First-principles data

Compound	Space group	Case	Functional	Remark	Result
L12 Rh3Ta(111) slab	Pm-3m, No. 221	8.9 Å thick film	DFT-HSE06	-	average DOS within approximately ±0.2 eV of the Fermi level 0.691 states/eV per atom
BiNbZr3	-	thin (001)-oriented layer, thickness: approx. 11 Å, indexing: ordered cell, substitution: Sn for outermost Bi	rMS-RPBEl	-	average DOS within approximately ±0.2 eV of the Fermi level 1.414 states/eV per atom
Al6Ni3PtCo2	-	thin (100)-oriented layer, thickness ≈ 12 Å, indexed as {102} in the underlying tetragonal cell, Ir substituted for the outermost Co	DFT-r2SCAN	-	average DOS within approximately ±0.2 eV of the Fermi level 0.350 states/eV per atom; electron spin polarization in an energy window around E_F 4.39 %; largest atomic spin magnetic moment 1.015 μB
Ga4Ta2Sc(101) slab	I4/mmm, No. 139	4.2 Å thick film	DFT-r2SCAN	-	average DOS within approximately ±0.2 eV of the Fermi level 0.822 states/eV per atom
Au9Mg2(001) slab	C2/m, No. 12	12.4 Å thick film	DFT-HSE06	-	average DOS within approximately ±0.2 eV of the Fermi level 0.253 states/eV per atom
AuNb3(110) slab	P4/mmm, No. 123	4.8 Å thick film	DFT-r2SCAN	doubtful	average DOS within approximately ±0.2 eV of the Fermi level 1.066 states/eV per atom
TaHf2Se4Te2	C2/m, No. 12	2D sheet, 1 monolayer	DFT (LDA)	-	average DOS within approximately ±0.2 eV of the Fermi level 0.405 states/eV per atom
CuPd3Fe	Cmcm, No. 63	-	DFT (LDA)	-	average DOS within approximately ±0.2 eV of the Fermi level 0.633 states/eV per atom; electron spin polarization in an energy window around E_F -49.14 %; largest atomic spin magnetic moment 3.078 μB
Cu6Ni5(100) slab	C2/m, No. 12	12.2 Å thick film	DFT-PBEsol	-	average DOS within approximately ±0.2 eV of the Fermi level 1.295 states/eV per atom
Ta6Ni7	R-3m	(10-11) surface, 4.1 Å film	r2SCAN+rVV10	-	average DOS within approximately ±0.2 eV of the Fermi level 1.117 states/eV per atom
Mg8Au3Sn2	Cmmm	(110) surface, 7.6 Å film	r2SCAN+D3(BJ)	-	average DOS within approximately ±0.2 eV of the Fermi level 0.463 states/eV per atom
VMo4Ir5	P4/mmm	(101) surface, 10.8 Å film	DFT-PBEsol	-	average DOS within approximately ±0.2 eV of the Fermi level 0.923 states/eV per atom
WMo4Ge10	Fmmm	(001) surface, 11.7 Å film	DFT-PBEsol	-	average DOS within approximately ±0.2 eV of the Fermi level 0.662 states/eV per atom
TiZr2Ge2	P4/mbm, No. 127	-	DFT-HSE06	-	average DOS within approximately ±0.2 eV of the Fermi level 0.621 states/eV per atom
Zn2Sr3Ba(110) slab	P4mm, No. 99	5.5 Å thick film	r2SCAN+SOC	doubtful	average DOS within approximately ±0.2 eV of the Fermi level 0.970 states/eV per atom
VNbC(010) slab	C2/m, No. 12	6.0 Å thick film	r2SCAN+D3(BJ)-ATM	-	average DOS within approximately ±0.2 eV of the Fermi level 0.707 states/eV per atom
InRhLa(10-10) slab	P-62m, No. 189	6.5 Å thick film	MS0	-	average DOS within approximately ±0.2 eV of the Fermi level 0.621 states/eV per atom
La3Al4Ge2	C2/m	(010) surface, 4.3 Å film	HISS+SOC	-	average DOS within approximately ±0.2 eV of the Fermi level 0.430 states/eV per atom
InScLa(001) slab	P4/nmm, No. 129	7.8 Å thick film	r2SCAN+SOC	doubtful	average DOS within approximately ±0.2 eV of the Fermi level 1.250 states/eV per atom
Sc2MgN(11-20) slab	P63/mmc, No. 194	6.4 Å thick film	r2SCAN+D3(BJ)-ATM	-	average DOS within approximately ±0.2 eV of the Fermi level 0.981 states/eV per atom
Ga2ZnPt2	P4/mbm, No. 127	-	HISS	-	average DOS within approximately ±0.2 eV of the Fermi level 0.145 states/eV per atom
Pt2Nb(110) slab	I4/mmm, No. 139	4.8 Å thick film	DFT-PBEsol	-	average DOS within approximately ±0.2 eV of the Fermi level 0.763 states/eV per atom
Al2Ba3GeSi	-	thin (100)-oriented layer, thickness: approx. 11 Å, indexing: ordered cell, substitution: Zn for outermost Al	vdW-DF2	-	average DOS within approximately ±0.2 eV of the Fermi level 0.600 states/eV per atom
AgNbHf2(110) slab	P4/mmm, No. 123	4.8 Å thick film	r2SCAN+D3(BJ)+SOC	-	average DOS within approximately ±0.2 eV of the Fermi level 1.369 states/eV per atom
InAg4(0001) slab	R-3m, No. 166	11.7 Å thick film	HSE12s	doubtful	average DOS within approximately ±0.2 eV of the Fermi level 0.271 states/eV per atom
ZnCu2Au	I-4m2, No. 119	-	WC	-	average DOS within approximately ±0.2 eV of the Fermi level 0.296 states/eV per atom; avg. Fermi velocity v_F 11.05 10⁵ m/s
SnAuMg2(110) slab	P4/mmm, No. 123	13.8 Å thick film	r2SCAN+rVV10	-	average DOS within approximately ±0.2 eV of the Fermi level 0.326 states/eV per atom
Cu3Si	Pm-3m	(111) surface, 10.4 Å film	BEEF-vdW	doubtful	average DOS within approximately ±0.2 eV of the Fermi level 0.375 states/eV per atom
Mn2PuSi2	I4/mmm, No. 139	-	mBEEF	doubtful	average DOS within approximately ±0.2 eV of the Fermi level 1.480 states/eV per atom; electron spin polarization in an energy window around E_F 73.77 %; largest atomic spin magnetic moment 5.286 μB
GaFeMn2	-	thin (110)-oriented layer, thickness ~8 Å, Sn replacing the outermost Ga atoms	DFT-HSE06	-	average DOS within approximately ±0.2 eV of the Fermi level 0.289 states/eV per atom; electron spin polarization in an energy window around E_F 12.19 %; largest atomic spin magnetic moment 3.800 μB
AlPd2Ba	Pmmn, No. 59	-	v2-sregTM	-	average DOS within approximately ±0.2 eV of the Fermi level 0.382 states/eV per atom
ScAlGe	-	(100) film, about 8 Å thick (on the ordered crystal's own axes), with Ga for the outermost Al	WC	-	average DOS within approximately ±0.2 eV of the Fermi level 0.500 states/eV per atom